We ran r²SCAN+U on Mn$_3$CrO$_8$ in P2/m (element: Li) and found that its average Li binding energy at interstitial sites is 3.86 eV atom⁻¹, its mean lithium intercalation potential is 3.86 V, its ΔV/V$_0$ on Li insertion is 12.9 %, its incorporated Li content x (atoms/f.u.) is 2 and its energy above competing phases after full Li insertion is 33 meV/atom.